PtAl$_{6}$Ge$_{2}$ (P$\bar{6}$2m) by OFR2 => electronic DOS in a window of about ±0.2 eV centered on the Fermi energy 0.279 states/eV per atom
ordered In$_{0.25}$Ga$_{0.25}$Al$_{0.5}$P (Cm) by DD-r²SCANH => calculated E$_{gap}$ 2.43 eV
HgBe4S2Te3 (R3m) by r2SCAN => formation energy from the elements -0.49 eV/atom
BaCuScSe$_{3}$ (P2$_{1}$/m) by PBEsol => V/N 24.1 Å^3/atom
MnRe3Ga4Si4 (I4mm) by r2SCAN => D$_{calc}$ 10.46 g/cm³, average nearest-neighbor distance 2.528 Å, lattice constant a 4.469 Å, cell length c 15.98 Å, average distance from Re to its 14 nearest neighbors 2.773 Å, average distance from Mn to its 14 nearest neighbors 2.757 Å
SrMgSi3 (I-4m2), on the lattice of SrMgAl3 by PBEsol => calculated E$_{gap}$ 0.00 eV
VPd (Pmma), +0.75% strain applied along the [100] axis by MACE-MPA-0 (machine-learned potential) => lowest optical phonon frequency at Γ (imaginary shown as negative) 66.97 1/cm
rock-salt HfN (Fm-3m), +1.8% shear strain between [001] and [110] by PET-OMAD-S (machine-learned potential) => lowest optical phonon frequency at Γ (imaginary shown as negative) 515.2 1/cm
AlGa$_{2}$BSb$_{3}$As (Pm) by HSE06 => V/N 24.4 Å^3/atom
ordered In$_{0.75}$Al$_{0.25}$P$_{0.75}$Sb$_{0.25}$ (Pmm2), +1% biaxial strain parallel to (100) by r²SCAN50 => calculated direct gap E$_{g}$,dir 3.314 eV, ΔE vs. the undeformed cell 2.423 meV/atom, mean biaxial stress (tension positive) 1.502 GPa
CsKSe (P4$_{2}$/mmc) by PBEsol => D$_{calc}$ 3.223 g/cm³, average nearest-neighbor distance 3.476 Å, lattice constant a 5.687 Å, cell length c 7.996 Å, average K-site bond length (4 nearest neighbors) 3.476 Å
Ge$_{5}$C$_{3}$ (Cm), +2% biaxial strain parallel to (001) by PBEsol => lowest optical phonon frequency at Γ (imaginary shown as negative) 75.47 1/cm
HfIrPtNi (Pmmm) by MACE-MPA-0 (machine-learned potential) => formation energy from the elements -0.83 eV/atom
La$_{5}$YSc$_{2}$O$_{12}$ (P1) by MACE-MPA-0 (machine-learned potential) => transverse elastic wave velocity in the polycrystal 2.952 km/s, Debye temperature from elastic constants 388.6 K
half-Heusler TaIrGe by mTASK => electron effective mass m* 0.28 m0
ordered Cd$_{0.25}$Zn$_{0.75}$O (P$\bar{4}$m2), +1% strain applied along the [001] axis by PBEsol (remark: without LO-TO splitting) => highest phonon wavenumber at q = 0 (without LO–TO splitting) 524 1/cm